First-principles data

With r2SCAN+rVV10, we obtain for Rb4ZnBi2 (space group R-3m) a principal component of the electric field gradient at the zinc site of -13.5 ×10²¹ V/m², an EFG asymmetry (Zn) of 0.00, a magnitude of CQ(Zn) of 39.7 MHz, a highest Zn NQR frequency of 11.9 MHz, a principal component of the electric field gradient at the bismuth site of 28.1 ×10²¹ V/m² and an EFG asymmetry (Bi) of 0.00. Calculations on Cu2Ir2La3Si4 (space group #71) with r²SCAN yield a single-crystal elastic constant C11 of 230 GPa, a single-crystal elastic constant C12 of 82.3 GPa, a single-crystal elastic constant C13 of 67.9 GPa, a single-crystal elastic constant C22 of 200 GPa, a single-crystal elastic constant C23 of 79.5 GPa and a single-crystal elastic constant C33 of 196 GPa. Calculations on Mn2NiSe3 (space group #11) with r2SCAN+rVV10 yield a Ni-3d N(EF) per eV per Ni atom of 0.81, a Mn-3d N(EF) per eV per Mn atom of 0.17 and a Se-4p N(EF) per eV per Se atom of 0.30. Calculations on Mo3Li2S4 (space group #1) with r²SCAN yield a mean Bader charge on lithium atoms of 0.89 e, a mean Bader charge on molybdenum atoms of 0.94 e and a mean Bader charge on sulfur atoms of -1.16 e. With r2SCAN+rVV10, we obtain for SnPu2Rb2Se6 (space group #12) a Pu-6d N(EF) per eV per Pu atom of 0.033, a Pu-5f N(EF) per eV per Pu atom of 0.13, a Sn-5s N(EF) per eV per Sn atom of 0.050, a Sn-5p N(EF) per eV per Sn atom of 0.002 and a Se-4p N(EF) per eV per Se atom of 0.026. With r²SCAN, we obtain for CaInB2O6 (space group #148) an elastic shear modulus of 46.6 GPa, an elastic modulus of 123 GPa, a Poisson's ratio σ of 0.32, a crystal density of 3.92 g/cm³, a bulk modulus B of 106 GPa and a Ranganathan–Ostoja-Starzewski anisotropy index of 1.2. Calculations on Ti6C4P (space group #63) with r²SCAN yield a shortest Ti–C bond length of 2.05 Å and a shortest Ti–P bond length of 2.43 Å. Calculations on NbAm2ScO7 (space group #74) with HSE06 yield a calculated min. direct gap of 2.56 eV. With r²SCAN, we obtain for UCd2MgO6 (space group #14) a Cd 4d PDOS per atom integrated over occupied states of 9.9, an occupied Cd 4d band centre relative to the VBM of -6.75 eV, a U 6d PDOS per atom integrated over occupied states of 1.8, an occupied U 6d band centre relative to the VBM of -3.61 eV, a U 5f PDOS per atom integrated over occupied states of 2.5 and an occupied U 5f band centre relative to the VBM of -1.94 eV. With r²SCAN, we obtain for RuNiGe2 (space group #26) a plasma frequency of 1.22 eV, an rms electron group velocity at EF of 2.37 ×10⁵ m/s, a ρ0λ product of 85.0 ×10⁻¹⁶ Ω m², a minimum plasma frequency of 1.05 eV, a plasma frequency along the direction where it is highest of 1.50 eV and a figure of merit ρλ along the optimal transport axis of 64.0 ×10⁻¹⁶ Ω m². With r²SCAN, we obtain for Rh20Ca7B14 (space group #69) a shortest Rh–B bond length of 2.12 Å, a shortest Ca–B bond length of 2.92 Å and a Ca–Ca nearest-neighbor distance of 2.94 Å. Calculations on MgSi2 (space group #166) with r²SCAN yield a Si–Si nearest-neighbor distance of 2.38 Å and a shortest Mg–Si bond length of 2.86 Å. With r2SCAN+U, we obtain for VCaTlF6 (space group #74) a size of the spin moment per vanadium atom with spin-orbit interaction included of 1.52 Bohr magnetons and a total spin magnetic moment with spin-orbit coupling of 2.00 μB per formula unit. Calculations on Cd3NaCsO4 (space group #8) with r2SCAN shifted to the HSE06 gap yield a refractive index at 589 nm at 18° to the c axis of 2.18, a refractive index nb at 589 nm of 2.35 and a refractive index n at 26° from [100] (λ = 589 nm) of 2.43. With r²SCAN, we obtain for Pt4NiCa2Sb3 (space group #115) a Sb 5p PDOS per atom integrated over occupied states of 3.7 and an occupied Sb 5p band center relative to the Fermi level of -4.16 eV. Calculations on AuRhTi6 (space group #200) with r²SCAN yield a ⟨V_Bader⟩(Ti) of 12.6 Å^3, a ⟨V_Bader⟩(Rh) of 26.4 Å^3 and a ⟨V_Bader⟩(Au) of 27.2 Å^3.